First-principles data

When the lithium iron fluoride LiFeF4 (P2/c) is calculated with r2SCAN+U, the density is 3.60 g/cm³ and the energy above competing phases is 2 meV/atom.
We ran PBEsol+DMFT at 600 K on the calcium manganese gold oxide CaMn4Au3O12 (Im-3) (double counting: following, kelvin: 600) and found that its magnetic ions' share of the states at the poorer edge of the gap by DMFT, taken as 0 if there is no gap or a wide band sets it is 0.0 %.
We ran r²SCAN on the cesium sodium manganese arsenide CsNaMn2As2 (P4mm) and found that its volume is 26.9 Å³ per atom.
We ran GGA-PBE on CsHgBi intermetallic (Cmcm) and found that its formation energy is -0.28 eV per atom.
When the rubidium silver fluoride Rb2Ag2F9 (Cm) is calculated with r²SCAN, the density is 3.96 g/cm³, the energy above competing phases is 56 meV/atom and the cohesive energy is 2.90 eV/atom.
We ran GGA-PBE on the holmium vanadium ruthenium germanide HoVRu5Ge2 (P4/mmm) and found that its Young's modulus is 228 GPa.
When the cesium thallium gadolinium telluride Cs2TlGdTe4 (I-42m) is calculated with r2SCAN+rVV10, the density is 5.90 g/cm³, the energy above competing phases is 100 meV/atom and the cohesive energy is 3.35 eV/atom.
When the cesium platinum phosphide CsPtP (P2_1/c) is calculated with r²SCAN, the volume is 28.5 Å³ per atom.
We ran r2SCAN+rVV10 on Na2GeS3 (Cc) and found that its formation energy is -0.97 eV per atom.
We ran r²SCAN on V6PdHg intermetallic (Pm-3) and found that its magnetic moment is 0.00 μB per atom.
When the lutetium platinum germanide Lu2PtGe6 (C2/m) (nonmagnetic calculation) is calculated with r²SCAN, the volume is 19.2 Å³ per atom.
We ran HSE on Sr2MnInO5 (Ima2) and found that its computed band gap is 3.05 eV.